First-principles data

crystal & system & functional & remark & log10 of the rate of crossing the barrier in s⁻¹ (from the gas at 1 Torr, per free site, 200 °C) & log10 of the rate of crossing the barrier in s⁻¹ (from the gas at 1 Torr, per free site, 300 °C) & log10 of the rate of crossing the barrier in s⁻¹ (from the gas at 1 Torr, per free site, 400 °C) & log10 of the rate constant of crossing the barrier in s⁻¹ (from the adsorbed state, 100 °C) & log10 of the rate constant of crossing the barrier in s⁻¹ (from the adsorbed state, 200 °C) & log10 of the rate constant of crossing the barrier in s⁻¹ (from the adsorbed state, 300 °C) \\
\hline
OH-terminated α-cristobalite SiO2(101) with 4.9 OH nm⁻² as single silanols & reaction O-SiH3* + glycol → O-SiH2(OCH2CH2OH)* + H2 (co-reactant's ligand exchange; following O-H* + SiH3(NiPr2) → O-SiH3* + HNiPr2; the grafted Si is bonded to one O of the surface), simulation cell of area 1.63 nm² & transition-state theory on r2SCAN+rVV10 & this method missed its lab check on barriers; a higher saddle may lie on the way & -4.5 & -4.0 & -3.6 & -5.3 & -1.7 & 0.7 \\